Computed values

With PBEsol on HSE06 geometries, we obtain for Al on Hf's site next to a vacancy of O in HfZrO4 (Pc) (polar orthorhombic phase, Hf and Zr in alternate (001) planes, charge +2, spin 1/2, on the O site with 2 Hf and 2 Zr at a mean 2.19 Å, about C1 symmetry, nucleus: Zr with 7 O at 2.01 to 2.36 Å, 2.36 Å from the atom with the most spin) (remark: the isotropic part is numerically unsure by about 3 MHz; the isotropic part lacks core polarization) a ⁹¹Zr isotropic hyperfine coupling constant of 2.44 MHz.